We ran HSE06 on SrLa$_{2}$O$_{4}$ in P3m1 and found that its calculated minimum direct band gap is 4.97 eV. When HfZrO4 in I-4m2 is calculated with r2SCAN, the energy relative to competing phases is 41 meV/atom. When SrPbAlTaO6 in F-43m is calculated with HSE06, the calculated minimum direct band gap is 5.16 eV and the calculated electronic band gap E$_{g}$ with SOC included is 4.34 eV. We ran r2SCAN, Reuss's bound at 300 K on magnesium molybdate (MgMoO$_{4}$) in P-1 and found that its bulk modulus in the Reuss approximation at T = 300 K from the r2SCAN meta-GGA is 51.2 GPa. When a (130)-oriented Sr$_{6}$Hf$_{4}$Ti$_{5}$O$_{24}$ surface in Cm is calculated with r2SCAN (remark: perhaps lowered by a distortion), the surface energy is 1.21 J/m^2. When Ni$_{12}$Ge$_{2}$As$_{2}$P$_{2}$H in P1 (no spin) is calculated with r2SCAN, the volume is 11.2 Å³/atom. When BaWS$_{4}$ in P2$_{1}$/c is calculated with DD-RSH-CAM with spin-orbit coupling, the calculated band gap is 3.21 eV. We ran PBEsol on BaAl$_{4}$ in I4/mmm and found that its volumetric mass density is 3.55 g/cc, its energy relative to competing phases is -90 meV/atom and its electronic density of states at the Fermi level N(E$_{F}$) is 0.26 per eV per atom. Experimentally, BaAl4 (I4/mmm) has a density of 3.54 g/cm³ (X-ray density). We ran HSE06 on Sr$_{2}$Mo$_{3}$O$_{8}$ in R3m and found that its volume is 13.2 Å³/atom. When RbAgHfTe2S in P21/m is calculated with r2SCAN, the shear modulus G is 18 GPa and the modulus of elasticity is 45 GPa. We ran r2SCAN+rVV10 on Na$_{2}$Bi$_{2}$HfTi$_{2}$O$_{10}$ in P2$_{1}$/c and found that its formation enthalpy is -2.63 eV/atom. When Al$_{34}$(NH)$_{4}$(NH$_{2}$)N$_{31}$ in Cm is calculated with r2SCAN, the volumetric mass density is 3.13 g/cc, the energy relative to competing phases is 22 meV/atom and the cohesive energy is 5.53 eV/atom. We ran G0W0 from r2SCAN (with r2SCAN's spin-orbit coupling added) on Cs$_{2}$Te$_{2}$ in Cmmm and found that its calculated spin-orbit-corrected G0W0 minimum direct gap is 2.18 eV and its calculated minimum direct gap minus fundamental gap from G0W0 with spin-orbit coupling is 0.16 eV. When Bi$_{3}$In$_{3}$O$_{2}$F$_{14}$ in Pc is calculated with HSE06, the calculated band gap is 3.12 eV. We ran r2SCAN+rVV10 on NaTlF$_{4}$ in P6$_{3}$mc and found that its total magnetic moment per atom is 0.00 μ_B/atom. When a (0001)-oriented AgBi$_{2}$Te$_{4}$ surface in R-3m is calculated with LDA, the WF is 5.23 eV. When Cr$_{4}$AlB$_{5}$ in Cmcm is calculated with r2SCAN, the largest atomic magnetic moment is 1.45 μB, the saturation magnetic polarisation J$_{s}$ is 0.00 T, the magnitude of the spin polarisation P at the Fermi energy is 0.00 % and the E(lowest non-FM order) − E(FM) is -10 meV per magnetic atom. When a (0001)-oriented ScMo$_{2}$In$_{2}$C$_{2}$ surface in P6$_{3}$/mmc is calculated with RPBE, the RPBE adsorption energy of C is 4.11 eV, the RPBE adsorption energy of O is 0.26 eV and the carbon adsorption energy minus oxygen adsorption energy calculated with the RPBE functional is 3.85 eV. We ran r2SCAN on LaHfTaO$_{6}$ in Pna2$_{1}$ and found that its volumetric mass density is 8.19 g/cc, its energy relative to competing phases is -2 meV/atom and its cohesive energy is 7.54 eV/atom. We ran r2SCAN+U, at the ground state's structure on CaLa5Si12ON21 in P1 and found that its estimated depth of the Ce³⁺ 5d level below the conduction band edge is 0.71 eV. When Tl$_{3}$Lu$_{3}$WO$_{12}$ in R3 is calculated with HSE06, the calculated minimum direct band gap is 3.39 eV. When MgHfTiRu$_{3}$ in P3m1 is calculated with r2SCAN, the volume is 15.3 Å³/atom. When the (0001) surface of Ca2YAu2O4Cl in P-3m1 is calculated with r2SCAN, the surface energy is 0.61 J/m^2. We ran r2SCAN on BaCu4Se3 in Cmcm and found that its total magnetic moment per atom is 0.00 μ_B/atom.